DFT results

At the r²SCAN+rVV10 level, a freestanding Hf$_{0.5}$Zr$_{0.5}$O$_2$ membrane with (111) faces and 3 cation layers, derived from the polar oIII polymorph (Pca2_1) (polar axis along c, alternating Hf and Zr planes, 4 H$_2$O adsorbed per 45 Å² surface cell on each side) (remark: not checked against measurements) shows an expansion (+) or contraction (−) of the 1–2 cation layer spacing relative to bulk (numbering starts at the face the polarization points toward) of 1.1 % and an expansion (+) or contraction (−) of the 2–3 cation layer spacing relative to bulk (numbering starts at the face the polarization points toward) of 0.2 %.

At the r²SCAN+rVV10 level, a freestanding (001)-oriented tetragonal ZrO$_2$ (P42/nmc) thin film with a thickness of 8 cation layers (hkl in the 3.6 × 3.6 × 5.2 Å cell setting, O → 2 F substitution at a coverage of 2 per 26 Å² on each surface) (remark: not checked against measurements; the film left that phase as it relaxed, and what it became depends on the search) shows an interlayer relaxation between cation layers 1 and 2 relative to the bulk (numbered from the surface, averaged over both faces) of -1.2 %, an interlayer relaxation between cation layers 2 and 3 relative to the bulk (numbered from the surface, averaged over both faces) of -2.1 %, an interlayer relaxation between cation layers 3 and 4 relative to the bulk (numbered from the surface, averaged over both faces) of -2.0 % and an interlayer relaxation between cation layers 4 and 5 relative to the bulk (numbered from the surface, averaged over both faces) of -2.0 %.

At the r²SCAN+rVV10 level, an unsupported (110) nanosheet comprising 2 cationic layers of orthorhombic Pbcn-HfO$_2$ (indexed with a = 4.9 Å, b = 5.7 Å, c = 5.2 Å, no adsorbates) (remark: this method missed its lab check) shows an interlayer relaxation between cation layers 1 and 2 relative to the bulk (numbered from the surface, averaged over both faces) of -1.1 %.